First-principles data

Crystal & Space group & System & Functional & Magnetization M [Bohr magnetons per atom] \\
\hline
Fe3Cd2Si & R-3m & +2.4% biaxial strain in the (0001) plane & vdW-DF-cx & 1.01 \\